Calculated properties

## YFe2Zn in R3m
r2SCAN results
density of states within about 0.2 eV of the Fermi level: 0.646 states/eV per atom
mean Fermi velocity: 2.984 10⁵ m/s
spin polarisation near the Fermi level: -35.50 %
largest spin moment on one atom: 2.618 μB

## MgAgNiAl in F-43m
HSE06 results
density of states within about 0.2 eV of the Fermi level: 0.283 states/eV per atom
mean Fermi velocity: 11.53 10⁵ m/s
shear modulus (Hill average): 39.56 GPa
Young's modulus (Hill average): 105.3 GPa
elastic constant C11: 135.1 GPa
elastic constant C12: 88.64 GPa